Simulation summary

| Crystal | Space group | System | Functional | Remark | Result |
|---|---|---|---|---|---|
| Ba2La2ZnW2O12 | R-3, No. 148 | substitutional Nb impurity at the W site (Nb(W)), 1 in 4 | r²SCAN+rVV10 | - | ΔE_sub 0.6 eV |
| Cs2Sr2STe2 | C2/m | - | DFT (PBEsol) | - | shear modulus (VRH average) 6.35 GPa; VRH-averaged elastic modulus E 16.58 GPa; polycrystalline Poisson's ratio ν (Hill average) 0.305; longitudinal acoustic velocity (polycrystalline average) 2.415 km s⁻¹; vt (polycrystal) 1.279 km s⁻¹; Debye characteristic temperature from elastic data 120.1 K |
| cadmium rhodium fluoride (CdRhF6) | R-3, No. 148 | neutral Cd monovacancy (V(Cd)), 32-atom cell | r2SCAN meta-GGA | - | calculated largest energy gap near the Fermi level 1.531 eV; calculated gap between the highest occupied and lowest unoccupied levels 0.026 eV |
| double perovskite Ba2CdTeO6 | - | - | HSE06 hybrid DFT | - | formation enthalpy -2.0 eV/atom |
| Cs4Fe2O5 | C2/c | Ge substituting for Fe, 1 in 8 | r2SCAN meta-GGA | not the ground state | ΔE_sub -0.6 eV |
| MnFe2Co2 | C2/m | - | r2SCAN meta-GGA | doubtful | V/N 12 Å³/atom |
| lead cadmium tin selenide (Pb2CdSnSe4) | P2/m, No. 10 | - | HSE06 hybrid DFT | - | calculated gap between the highest occupied and lowest unoccupied levels 0.057 eV |
| NbSn2PtTe2Se6 | P-1, No. 2 | - | DFT-LDA | - | near-Fermi-level density of states (DOS, window half-width ≈ 0.4 eV) 0.441 states/eV per atom |